DFT results

Compound	Space group	System	Theory	Energy per atom referenced to the C222 atomic arrangement [meV per atom]
ZrGe₃O₈	P2/c, monoclinic	P2/c site ordering, fraction of unlike pairs = 50%	MACE-MPA-0 (machine-learned potential)	8.759